DFT results

RPBE ΔSCF on r2SCAN+rVV10 geometries predicts that a Zn atom (bonded to Ti of the surface) of the adsorbed product of the step ZnEt* → Zn* + Et* (earlier: ZnEt2 dissociates at its bond to Et) on pristine TiN(100) (coverage 0.86 per nm²) (remark: its lab check passed, but had no case like this; its calibration, in a metal, may not carry over; the product may have lower forms) has a Zn 2p3/2 binding energy (referenced to the Fermi level, calibrated to one measured line) of 1022.37 eV.

HSE06 ΔSCF on r2SCAN+rVV10 geometries predicts that a Zn atom (in C2H5Zn; bonded to C, and to 2 O of the surface) of the adsorbed product of the step O-H* + ZnEt2 → O-ZnEt* + C2H6 on hydroxylated bixbyite Y2O3(111), with 3.1 bridging OH per nm² (coverage 0.52 per nm²) (remark: its lab check passed, but had no case like this; its calibration, in a metal, may not carry over; the product may have lower forms) has a binding energy Eb of the zinc 2p3/2 level with respect to the vacuum level of the surface without adsorbates (calibrated to one measured line) of 1025.98 eV.

HSE06 ΔSCF on r2SCAN+rVV10 geometries predicts that a surface Zn atom (bonded to 3 O, and to O of the adsorbate; 1.5 Å below the adsorbate-free surface's top heavy atom) beside the adsorbed product of the step O-ZnMe* + H2O → O-Zn(OH)* + CH4 (earlier: ZnMe2 binds at O-H and loses Me as CH4) on hydroxylated wurtzite ZnO(0001), with 5.6 bridging OH per nm² (coverage 0.92 per nm²) (remark: its lab check passed, but had no case like this; the slab has an unscreened polarization field; the slab's own field lowers the top's lines by roughly 0.2 eV against the substrate's; its calibration, in a metal, may not carry over; the product may have lower forms) has a binding energy Eb of the zinc 2p3/2 level with respect to the vacuum level of the surface without adsorbates (calibrated to one measured line) of 1024.15 eV.

r2SCAN ΔSCF on r2SCAN+rVV10 geometries gives a surface Zn atom (bonded to 3 S, and to S of the adsorbate; 2.1 Å below the adsorbate-free surface's top heavy atom) beside reacted EtSH (bonded to the surface, from which H2S came loose) on zinc-blende ZnS(110), with one H2S for each top Zn, a third of them split into SH and H (coverage 0.82 per nm²) (remark: its lab check passed, but had no case like this; the surface is metastable, as it has a lower form; its calibration, in a metal, may not carry over; other products may be lower) a binding energy Eb of the zinc 2p3/2 level with respect to the vacuum level of the surface without adsorbates (calibrated to one measured line) of 1026.51 eV.

r2SCAN ΔSCF on r2SCAN+rVV10 geometries predicts that a Zn atom (in C2H5Zn; bonded to C, and to 2 N of the surface) of the adsorbed product of the step N-H* + ZnEt2 → N-ZnEt* + C2H6 on AlN(10-10) with one NH2 adsorbed at each top-layer Al site and one H at each top-layer N site (coverage 1.08 per nm²) (remark: its lab check passed, but had no case like this; its calibration, in a metal, may not carry over; the product may have lower forms) has a binding energy Eb of the zinc 2p3/2 level with respect to the vacuum level of the surface without adsorbates (calibrated to one measured line) of 1026.10 eV.